Simulation summary

Crystal & Case & Functional & Remark & Result \\
\hline
the product complex of the gas-phase ligand exchange MoCl5 + Al(C2H5)3 → Mo(C2H5)Cl4 + Al(C2H5)2Cl & doublet & ωB97M-V//ωB97X-D3(BJ) & not checked against measurements & enthalpy at 298 K with respect to the infinitely separated reactants -197.1 kJ/mol \\
InF3(01-12) & ligand transfer F* + AlCl(CH3)2 → Cl* + AlF(CH3)2, which hands Cl to a top In atom (originally bonded to 6 F; already with 1 Cl in place of as many F), 1.17 nm² cell & ωB97M-V//r2SCAN+rVV10 & not checked against measurements & energy of the most stable bound configuration located relative to reactants at infinite separation -2.60 eV \\
F diffusion toward the bulk at the Si-terminated ZrSi$_2$(021) surface & axes c < a < b, 1.6 F atoms/nm², from its most stable site up to 2.58 Å deep to that 2.58 to 5.16 Å deep & r2SCAN+rVV10 + harmonic transition-state theory on rescaled rev-vdW-DF2 geometries and vibrations & not checked against measurements; the saddle leads to a state with a displaced host atom & lg(k/s⁻¹) at 200 °C 4.0; lg(k/s⁻¹) at 300 °C 5.5; lg(k/s⁻¹) at 400 °C 6.6 \\
polar orthorhombic (Pca21) HfO2 with Sc on 6.25% of the cation sites and H on 3.12% of the anion sites & stress-free, one quasi-random Hf30Sc2O62H2 cell, single domain, axis 1 the long one and 3 along the polarization as counted from fluorite & r2SCAN+rVV10 & not checked against measurements & e33 -1.25 C/m²; e31 -1.47 C/m²; e32 -1.41 C/m²; e15 -0.23 C/m²; e24 0.55 C/m² \\